Calculated properties

Task: estimate the DFT-PBEsol result for PbZnS$_{2}$ [#8] (+1.5% biaxial strain in the (010) plane).
Answer: maximum distance from Zn to its first-shell neighbors 2.264 angstrom and (010) out-of-plane strain -0.551 %

Q: What does SevenNet-0 (machine-learned potential) give for titanium bismuth iron oxide (TiBiFe₂O₆) [R3] (remark: not the ground state)?
A: The shear modulus (VRH average) is 37.80 GPa, the Hill-averaged Young's modulus is 101.9 GPa, the elastic stiffness coefficient c$_{11}$ is 198.5 GPa, the elastic stiffness coefficient c$_{12}$ is 106.5 GPa, the elastic stiffness coefficient c$_{13}$ is 73.66 GPa and the elastic stiffness coefficient c$_{33}$ is 133.7 GPa.

Q: What does DFT-PBEsol give for MnTe [#225] (no spin)?
A: The DOS within ~0.4 eV of E$_{F}$ is 2.501 states/eV per atom and the energy difference ΔE with respect to the ferromagnetically initialised state is 1197 meV per Mn atom.

Q: What does HSE06@PBE give for AlB$_{2}$N$_{3}$ [#8] (-1.2% biaxial strain in the (001) plane)?
A: The computed smallest direct gap is 5.067 eV.

Q: What does DFT (r2SCAN) give for C1b MnPtSb?
A: The DOS within ~0.2 eV of E$_{F}$ is 0.302 states/eV per atom, the average Fermi velocity is 8.129 10⁵ m/s, the spin polarisation of the electronic states near the Fermi level is 42.19 % and the maximum local spin moment is 4.121 μB.
In the lab, MnPtSb (F-43m) shows an ordered moment of 4.02 μB (half-Heusler, for Mn, spin moment only, XMCD sum rules).

Task: estimate the PBE+rVV10L result for TaMoCo4 [F-43m] (remark: doubtful: it includes the strain energy of another functional's geometry).
Answer: formation energy from the elements -0.09 eV atom⁻¹

Task: estimate the DFT-PBE result for InGa$_{2}$N$_{3}$ [#119] (+2% uniaxial strain along [001]).
Answer: hole eff. mass (directional harmonic avg.) 0.152 mₑ, strain-induced change in total energy 2.069 meV atom⁻¹ and uniaxial normal stress (compression negative) 2.701 GPa

Task: estimate the DFT (LDA) result for Hf$_{2}$ZrS$_{5}$Te [#156] (+1.6% biaxial strain in the (0001) plane) (remark: doubtful).
Answer: DOS within ~0.2 eV of E$_{F}$ 0.141 states/eV per atom